DFT results

Task: estimate the r2SCAN meta-GGA result for the C–F complex (CSi–FO) in low quartz (silica) (charge -1, atom: C with 3 O at 1.41 to 1.46 Å and 1 Si at 2.15 Å, part of the defect).
Answer: C Bader charge q (ground state) 1.15 e

Q: What does r2SCAN on r2SCAN+rVV10 geometries give for a C atom (bonded to 2 H and 2 C; one of 2 alike) of intact adsorbed BuOH on O-precovered Ru(0001) (0.25 ML, hcp sites, 2×2) (at a coverage of 0.99/nm²) (remark: the hole is probably overscreened in this small cell)?
A: The Bader charge of C with the core hole (hole charge included) is -1.08 e and the screening electrons gained by the adsorbate with the core hole (Bader count, which overstates charge transfer) is 0.21.

Task: estimate the r2SCAN on r2SCAN+rVV10 geometries result for a C atom (bonded to H, 2 C and Ru, and to Hf of the surface) of intact adsorbed RuCp2 on hydroxylated monoclinic HfO2(-111) surface (2.3 terminal OH/nm², 2.3 bridging OH/nm²) (at a coverage of 0.76/nm²).
Answer: ground-state QTAIM charge of C -0.28 e, Bader charge of C with the core hole (hole charge included) -1.28 e and screening electrons gained by the adsorbate with the core hole (Bader count, which overstates charge transfer) 0.09